Simulation summary

crystal, space group, theory, result
C7H7NO3, P-1, r2SCAN+rVV10, hole eff. mass (6° from c) 6.8 m₀; effective hole mass along a direction tilted 9° from the normal to the b–c plane 20 m₀; effective hole mass at 12 degrees from the direction perpendicular to the a–c plane 40 m₀
Co3Fe(PO4)4, "Pm, No. 6", r2SCAN+U, hole effective mass along b 4.7 m₀; m*h (3° off [10−1]) 6.7 m₀; effective hole mass along a direction tilted 23° from the normal to the b–c plane 12 m₀
Gd3NbO7, "Pc, No. 7", r2SCAN meta-GGA, hole eff. mass (3° from c) 3.0 m₀; hole effective mass along b 7.5 m₀; effective hole mass along a direction tilted 3° from the normal to the b–c plane 19 m₀
Cs2PoS2, "Cmc21, No. 36", r2SCAN+rVV10, "c-axis hole mass mh,c 0.97 m₀; hole eff. mass (a direction) 1.5 m₀; hole effective mass along b 4.9 m₀"
LiTlThSe3, "Cmcm, No. 63", r2SCAN+rVV10, "hole eff. mass (a direction) 0.55 m₀; hole effective mass along b 1.1 m₀; c-axis hole mass mh,c 1.8 m₀"
Ba2AlNbS6, "R-3m, No. 166", r2SCAN meta-GGA, "hole effective mass in the ab plane 0.56 m₀; c-axis hole mass mh,c 1.2 m₀"
InVSe3, "P21/m, No. 11", r2SCAN meta-GGA, hole effective mass along b 1.8 m₀; m*h (11° off [101]) 9.7 m₀; m*h (5° off [10−1]) 21 m₀
Li3HoEr2Se6, "C2/m, No. 12", r2SCAN meta-GGA, out-of-plane hole effective mass (⊥ ab) 0.37 m₀; hole eff. mass (a direction) 1.8 m₀; hole effective mass along b 1.8 m₀